{"compound": "amorphous In2O3", "system": "O atom (bonded to 4 In; 2.92 Å from the defect) at an O vacancy (charge +2; the missing O was bonded to 4 In; nearest metals In at 2.0 Å, In at 2.4 Å, In at 2.5 Å, In at 2.7 Å and In at 3.2 Å)", "method": "HSE06 on r²SCAN geometries", "remark": "such values missed their lab check; a learned potential made the glass; includes a lasting rearrangement of the glass", "¹⁷O quadrupolar coupling constant C_Q [MHz]": 2.76}
{"compound": "amorphous InGaZnO4", "system": "O atom (bonded to 1 Ga and 3 Zn; 1.80 Å from the defect) at interstitial H (charge -1; as a hydroxyl; nearest metals Zn at 2.3 Å, Ga at 2.4 Å, Zn at 2.6 Å, Ga at 2.7 Å and Zn at 2.7 Å)", "method": "HSE06 on r²SCAN geometries", "remark": "such values missed their lab check; a learned potential made the glass; the structure isn't a minimum in HSE06; it may ionize in a larger cell; metals trap two of the electrons, and in HSE06 such forms are almost never as stable as charge +1; includes a lasting rearrangement of the glass", "¹⁷O quadrupolar coupling constant C_Q [MHz]": -1.58}
{"compound": "amorphous In-Ga oxide (In:Ga = 1:5)", "system": "O atom (bonded to 2 In and 2 Ga; 3.51 Å from the defect) at an O vacancy holding one H (charge +1; as H on metal; the missing O was bonded to 3 Ga; nearest metals Ga at 1.9 Å, Ga at 2.1 Å, Ga at 2.3 Å, In at 3.0 Å and Ga at 3.4 Å)", "method": "DFT (r2SCAN)", "remark": "such values missed their lab check; a learned potential made the glass", "¹⁷O quadrupolar coupling constant C_Q [MHz]": 1.95, "electric field gradient asymmetry parameter": 0.80}
{"compound": "amorphous mixed oxide of indium, gallium and zinc in the atomic proportions 5:1:3", "system": "O atom (bonded to 2 In, 1 Ga and 1 Zn at 1.90 to 2.23 Å), sample 4, generated by quenching, no defect introduced", "method": "r²SCAN with semicore states", "remark": "such values missed their lab check; a learned potential made the glass", "¹⁷O quadrupolar coupling constant C_Q [MHz]": 2.14}